According to DFT (PBE), Hg2ZnSTe2 in P3m1, #156 (remark: without LO-TO splitting) has a top zone-centre optical mode of 237 cm-1.
According to rSCAN, HfZrGe2Si2 in C2 has a calculated bandgap energy of 0.00 eV.
At the r²SCAN+D3(BJ) level, InB5N5P in P3m1, #156 shows a D(E) averaged from about 0.4 eV below to about 0.4 eV above EF of 0.141 states/eV per atom.
At the DFT (PBE) level, RuNi2 in Fm-3m (remark: doubtful) shows a mean magnitude of the group velocity on the Fermi surface of 1.803 10⁵ m/s.
According to MACE-MPA-0 (machine-learned potential), SnC4Si in P3m1 has a frequency of the lowest Γ-point optical mode (negative values denote imaginary frequencies) of 19.05 cm-1.
According to DFT (PBEsol), molybdenum phosphide in P63/mmc, #194 (B4-type starting model) has a D(E) averaged from about 0.2 eV below to about 0.2 eV above EF of 0.975 states/eV per atom, a mean magnitude of the group velocity on the Fermi surface of 3.835 10⁵ m/s and an E − E(WC-type) of 675.2 meV atom⁻¹.
According to r2SCAN meta-GGA, ordered SrZr0.5Ti0.5O3 in P4/mmm, #123 (remark: doubtful) has a conduction-band effective mass of 0.73 m0.
At the DFT (PBEsol) level, ordered LaTa0.5Nb0.5O4 in P2, #3 shows a heat of formation of -3.30 eV/atom.
At the DFT (PBEsol) level, the Fe-Co-Pd-Mn compound Fe5Co2Pd2Mn in Amm2, #38 shows a calculated bandgap energy of 0.00 eV.
According to HSE06@PBE, a two-dimensional structure of Cd2AsI has a calculated minimum direct band gap of 0.933 eV.
According to optB88-vdW, tungsten molybdenum rhenium sulfide (W2MoReS8) in P-6m2, #187 (remark: doubtful: it includes the strain energy of another functional's geometry) has a heat of formation of -0.85 eV/atom.
According to DFT (PBEsol), CuAu-ordered Ga0.5In0.5P in P-4m2, #115 has a heat of formation of -0.28 eV/atom.
According to PET-MAD-S 1.6 (machine-learned potential), barium hafnium molybdenum oxide (BaHfMoO6) in F-43m, #216 (remark: without LO-TO splitting) has a top zone-centre optical mode of 881 cm-1.
At the revPBE level, hafnium tantalum molybdenum silicide (HfTaMo2Si4) in Pmmm, #47 (remark: doubtful: it includes the strain energy of another functional's geometry) shows a heat of formation of -0.18 eV/atom.
At the GLLB-SC level, zinc silicon nitride in R-3m, #166 ([0001], [11-20] shear strain component = +1.8%) shows a conduction-band effective mass of 0.42 m0.
At the DFT (PBE) level, potassium copper arsenide (K2CuAs) in Cmcm, #63 (pressurized to 3 GPa) shows a first-shell Cu bond distance (max.) of 2.335 Å and a ΔV/V of -10.63 %.
According to r2SCAN meta-GGA, cadmium scandium oxide (CdSc2O4) in Fd-3m, #227 (remark: doubtful: it includes the strain energy of another functional's geometry) has a heat of formation of -3.14 eV/atom.
According to r2SCAN meta-GGA, CdSnO3 in C2/m (-1% biaxial strain in the (001) plane) has a conduction-band effective mass of 0.20 m0.
According to WC, the Ni-Cd compound NiCd4 in I4/mmm, #139 has a D(E) averaged from about 0.2 eV below to about 0.2 eV above EF of 0.467 states/eV per atom.
At the revTPSS level, ordered In0.2Ga0.4Al0.4P in Imm2, #44 (-3.6% (010) biaxial strain, out-of-plane dimension fixed) shows a calculated minimum direct band gap of 1.008 eV.
At the DFT (PBEsol) level, ordered Mg0.2Zn0.8O in C2/m, #12 ((001)-plane biaxial strain: -1.5%) shows a low-frequency dielectric constant of 22.0.
According to DFT (PBEsol), strontium scandium niobium oxide (SrSc2NbO6) in R32, #155 has an average volume per atom of 12.5 Å³/atom.
According to PBE0, Sc2BAl3N6 in Cm has a calculated bandgap energy of 3.77 eV.
At the PET-OMAD-S (machine-learned potential) level, YZnPO in R-3m (+1.6% biaxial strain in the (10-10) plane) shows an average volume per atom of 16.3 Å³/atom.